Compound, Symmetry, System, Functional, Remark, Result
AgMg2AlTe4, "I-42m, no. 121", copper in an interstitial position, "r²SCAN+rVV10, against HSE06's band edges", -, "position of the defect's donor level below E_CBM 0.65 eV; defect acceptor level above the valence band edge 2.03 eV; deepest defect transition level, from the nearer of the VBM and CBM 0.65 eV"
In6MoO12, R-3, interstitial Cl, "r²SCAN, against HSE06's band edges", -, "position of the defect's donor level below E_CBM 2.17 eV; deepest defect transition level, from the nearer of the VBM and CBM 1.50 eV; defect acceptor level above the valence band edge 1.50 eV"
ZnBeSi2N4, "I-4, no. 82", selenium in an interstitial position, "r²SCAN, against HSE06's band edges", -, "position of the defect's donor level below E_CBM 2.24 eV; defect acceptor level above the valence band edge 4.73 eV; deepest defect transition level, from the nearer of the VBM and CBM 2.31 eV"
Zn2AlO2N, "Cmc21, no. 36", ruthenium substituting for aluminum, "r²SCAN, against HSE06's band edges", -, "position of the defect's donor level below E_CBM 0.77 eV; deepest defect transition level, from the nearer of the VBM and CBM 1.44 eV"
AgAsS, "Pnma, no. 62", cobalt in an interstitial position, "r²SCAN, against HSE06's band edges", -, "position of the defect's donor level below E_CBM 0.56 eV; deepest defect transition level, from the nearer of the VBM and CBM 0.04 eV"
LiBaAs, P-6m2, interstitial H, "r²SCAN, against HSE06's band edges", -, "position of the defect's donor level below E_CBM 0.98 eV; deepest defect transition level, from the nearer of the VBM and CBM 0.25 eV; defect acceptor level above the valence band edge 0.25 eV; H⁺ interstitial formation energy at the valence band edge 0.42 eV"
InTa7O19, P-6c2, interstitial Na, "r²SCAN, against HSE06's band edges", -, "position of the defect's donor level below E_CBM 0.52 eV; deepest defect transition level, from the nearer of the VBM and CBM 0.52 eV"
MgCdSi2As4, I-4, Ag on Mg's site, "r²SCAN, against HSE06's band edges", -, "position of the defect's donor level below E_CBM 1.71 eV; defect acceptor level above the valence band edge 0.57 eV; deepest defect transition level, from the nearer of the VBM and CBM 0.57 eV; defect-related photoluminescence (PL) peak energy 1.21 eV; classical barrier for nonradiative carrier capture 3.51 eV"
Mg2SnGeP4, I-4, Li on Mg's site, "r²SCAN, against HSE06's band edges", -, "position of the defect's donor level below E_CBM 2.18 eV; deepest defect transition level, from the nearer of the VBM and CBM 0.09 eV; defect acceptor level above the valence band edge 0.09 eV"
Sc2Se3, "Fddd, no. 70", beryllium in an interstitial position, a hydrogen-like model (on r²SCAN's band mass), a hydrogen-like estimate, "position of the defect's donor level below E_CBM 0.02 eV; deepest defect transition level, from the nearer of the VBM and CBM 0.06 eV"
Sr7W4O19, "C2/m, no. 12", cobalt in an interstitial position, "r²SCAN, against HSE06's band edges", -, "position of the defect's donor level below E_CBM 0.69 eV; deepest defect transition level, from the nearer of the VBM and CBM 1.41 eV; defect acceptor level above the valence band edge 3.83 eV"
MgP2, "Pna21, no. 33", titanium substituting for phosphorus, "r²SCAN, against HSE06's band edges", -, "position of the defect's donor level below E_CBM 1.70 eV; defect acceptor level above the valence band edge 1.63 eV; deepest defect transition level, from the nearer of the VBM and CBM 0.42 eV; defect-related photoluminescence (PL) peak energy 1.50 eV; classical barrier for nonradiative carrier capture 2.50 eV"